First-principles data

SiO2/Si(001) (model 2), Si atom (bonded to 3 O at 1.63 to 1.66 Å and 1 Si at 2.42 Å; 0.0 Å from the defect's centre; at the interface) at a Si dangling bond (backed by two O and one Si) (charge +1; at the interface) in a stack
functional: HSE06 ΔSCF
remark: atoms' shifts narrowly missed their lab check; one small model of the interface; the defect has rebonded away from its first site; the frozen core made Si's shifts 12% too large in test molecules
Si 2p binding energy minus its mean over interior atoms of the silicon without the defect: 3.38 eV

diamond cubic Si, B_i defect, charge -1, atom: Si with 4 Si at 2.30 to 2.33 Å, bonded to the defect's own Si
functional: PBEsol ΔSCF on r2SCAN geometries
remark: such values missed their lab check; one k-point can split like atoms by about 0.3 eV; the frozen core may make Si's shifts 10 to 20% too large
ΔBE(Si 2p) vs. defect-free bulk: -0.69 eV

SiO2/4H-SiC(11-20) interface, Si atom (bonded to 2 O at 1.61 to 1.63 Å and 2 C at 1.89 to 1.92 Å; bonded to the added C; 0.8 Å into the amorphous SiO2 from the interface) at interstitial C (charge 0; 0.8 Å into the amorphous SiO2 from the interface) in a stack
functional: r2SCAN ΔSCF on HSE06 geometries
remark: atoms' shifts narrowly missed their lab check; one small model of the interface; atoms move off their sites; the frozen core made Si's shifts 12% too large in test molecules; includes this model's interface dipole
Si 2p binding energy minus its average over interior sites of the 4H-SiC without the defect: 1.02 eV